1. dried amorphous SiO2, with strained, exposed Si and 1.4 free OH per nm², C atom (in CO; bonded to O, and to O and Si of the surface) of reacted CO (inserted into a surface Si-O bond), coverage 0.69 per nm²: HSE06 ΔSCF on r2SCAN+rVV10 geometries (remark: its lab check passed, but had no case like this; one small patch, and a learned potential made the glass; the surface is metastable, as it has a lower form; other products may be lower; less sure, as electrons probably drifted into a level that the hole pulls down) core-level C 1s binding energy (from the vacuum level of the adsorbate-free surface, calibrated to one measured line) 294.72 eV